Computed values

Formula & Space group & Case & Method & Result \\
\hline
CuRuNb$_{2}$ & Fm$\bar{3}$m, No. 225 & - & HSE06 & density of electronic states g(E) within roughly 0.2 eV on either side of the Fermi level 0.963 states/eV per atom; mean magnitude of the group velocity on the Fermi surface 3.312 10⁵ m/s \\
orthorhombic BaSi$_{2}$ & Pnma, No. 62 & (010) plane strained biaxially by -0.8% & SG4 & energy relative to the unstrained structure 0.799 meV/atom; average of the two in-plane principal stresses (tension taken as positive) -0.556 GPa \\
NaK$_{2}$H$_{2}$F & Cm, No. 8 & - & r2SCAN & static k value 20.0 \\
V$_{3}$Hf & Fm$\bar{3}$m, No. 225 & - & PET-MAD-S 1.6 (machine-learned potential) & lowest zone-center optical phonon frequency (negative if imaginary) 158.7 cm⁻¹ \\
ZnSiN$_{2}$ & R3m, No. 160 & - & mTASK & m$_{e}$* 0.26 m_e \\
PdTeO$_{3}$ & P2$_{1}$/m, No. 11 & - & rVV10 & E$_{f}$ -0.85 eV/atom \\
ordered CdS$_{0.25}$Se$_{0.5}$Te$_{0.25}$ & Cm, No. 8 & - & r2SCAN & m$_{e}$* 0.10 m_e \\
PtAgSb & F$\bar{4}$3m, No. 216 & - & HSE06 & bulk modulus 114 GPa \\